{"formula": "B2Se3", "sg": "Pnma", "xc": "r2SCAN+rVV10", "enthalpy of formation [eV atom⁻¹]": -0.08}
{"formula": "CsN3", "sg": "C2/m", "xc": "r2SCAN+rVV10", "atomic volume [Å³ per atom]": 20.0}
{"formula": "Cs2Hf4O9", "sg": "C2/m", "xc": "r2SCANh", "calculated band gap [eV]": 5.37}
{"formula": "LaGeSi", "sg": "Cmcm", "xc": "DFT (PBE)", "net spin moment [Bohr magnetons per atom]": 0.00}